Computed values

Formula & System & Functional & Remark & Infrared intensity (per cell, field normal to the surface) [km/mol] \\
\hline
pristine Ru(0001) & band of the antisymmetric N-C stretch of CH3 bonded to N (mixed with the rock of CH3 bonded to N; one mode per cell) at the reacting site before the step NMe2* → MeN=CH2* + H* (earlier: NMe2 is adsorbed alone), 1.0 nm² surface cell & rev-vdW-DF2 & not checked against measurements & 0.0 \\